Simulation summary

According to r²SCAN, manganese iron telluride (MnFeTe2) (space group P-3m1) (remark: doubtful) has an electronic density of states near the Fermi level (within about 0.2 eV) of 0.361 states/eV per atom and a spin polarisation near the Fermi level of 50.44 %. At the PBEsol level, SnSi4CGe4 (space group Cm) (+1.6% (001) biaxial strain) shows an electronic density of states near the Fermi level (within about 0.2 eV) of 0.085 states/eV per atom, a strain energy per atom of 5.041 meV/atom and an average of the two in-plane principal stresses (tension taken as positive) of 2.564 GPa. According to LDA, tantalum niobium carbide (TaNb2C3) (space group P-6m2) (constrained to the TaNb2N3 lattice) has an electronic density of states near the Fermi level (within about 0.2 eV) of 0.746 states/eV per atom. According to r²SCAN, intermetallic Sr3Al2Sn2 (space group Immm) (+4.5% (001) biaxial strain) has an electronic density of states near the Fermi level (within about 0.2 eV) of 0.270 states/eV per atom. According to AM05, intermetallic Mn3FePd3Ni (space group Imm2) (remark: not the ground state) has an electronic density of states near the Fermi level (within about 0.2 eV) of 0.836 states/eV per atom, a spin polarisation near the Fermi level of -61.77 % and a max. atomic spin moment m_s of 3.663 μ_B. At the GFN1-xTB (tight binding) level, a freestanding sheet of Ge shows an electronic density of states near the Fermi level (within about 0.2 eV) of 0.112 states/eV per atom and an average in-plane Young's modulus of the sheet of 48.60 N/m. At the optB88-vdW level, alpha-NiS shows an electronic density of states near the Fermi level (within about 0.2 eV) of 0.693 states/eV per atom and an average band velocity magnitude at E_F of 3.271 10⁵ m/s. At the MS2 level, B1 AlAs shows an electronic density of states near the Fermi level (within about 0.2 eV) of 0.374 states/eV per atom, an average band velocity magnitude at E_F of 7.302 10⁵ m/s and a relative energy E_rel (reference: P63/mmc structure) of 47.92 meV/atom.